Computed values

tetragonal Co1 Fe6 (I4/mmm), (0 0 1) surface plane, 9.8 Å thick film; BEEF-vdW (remark: doubtful: it includes the strain energy of another functional's geometry); surface energy σ: 2.41 J/m^2
hexagonal Mg3 N2 (P6_3/mmc), (10-10) surface plane, 12.0 Å thick film; DFT (r2SCAN); surface energy σ: 1.43 J/m^2
trigonal O6 Pd2 Zr1 (P-31m), (11-20) surface plane, 10.2 Å thick film; SevenNet-l3i5 (machine-learned potential); surface energy σ: 1.11 J/m^2
orthorhombic B2 Fe5 (Cmmm), (1 0 0) surface plane, 4.3 Å thick film; hybrid DFT (HSE06) (remark: doubtful: it includes the strain energy of another functional's geometry); surface energy σ: 2.62 J/m^2
tetragonal Ni1 Si3 Sr1 (I4mm), (1 0 0) surface plane, 8.3 Å thick film; DFT (PBEsol); surface energy σ: 1.09 J/m^2
orthorhombic Pd2 Ta1 (Immm), (1 0 0) surface plane, 5.7 Å thick film; HISS+SOC (remark: doubtful: it includes the strain energy of another functional's geometry); surface energy σ: 2.38 J/m^2
monoclinic Te3 Ti2 (C2/m), (1 0 0) surface plane, 6.0 Å thick film; PET-OMat-S (machine-learned potential); surface energy σ: 0.04 J/m^2
Cd6SSe5 (P31m), (10-10) surface, 12.8 Å film; Stillinger-Weber (force field); surface energy σ: 0.79 J/m^2
orthorhombic Ag1 Al1 Cu2 (Pmmn), (1 0 0) surface plane, 12.9 Å thick film; vdW-DF-C09; surface energy σ: 1.73 J/m^2
tetragonal Co1 Pd1 V2 (P4/mmm), (1 1 0) surface plane, 3.7 Å thick film; MS-PBEl (remark: doubtful: it includes the strain energy of another functional's geometry); surface energy σ: 2.60 J/m^2
Ni2AgSi (P4/mmm), (110) surface, 3.9 Å film; DFT (PBEsol); surface energy σ: 1.64 J/m^2
monoclinic C6 Ta1 V5 (C2/m), (0 1 0) surface plane, 13.3 Å thick film; DFT (PBEsol); surface energy σ: 3.35 J/m^2
monoclinic Mg1 Pb4 Se5 (C2/m), (1 0 0) surface plane, 12.2 Å thick film; vdW-DF-C09 (remark: doubtful: it includes the strain energy of another functional's geometry); surface energy σ: 0.63 J/m^2
Ni6Cu5Al (Immm), (001) surface, 16.0 Å film; r2SCAN+rVV10; surface energy σ: 2.50 J/m^2
rock-salt SrS (Fm-3m), (001) surface, 14.9 Å film; DFT (LDA) (remark: doubtful: it includes the strain energy of another functional's geometry); surface energy σ: 0.53 J/m^2
rhombohedral C2 Cr1 Ta1 V1 (R3m), (11-20) surface plane, 4.5 Å thick film; DFT (PBEsol); surface energy σ: 3.42 J/m^2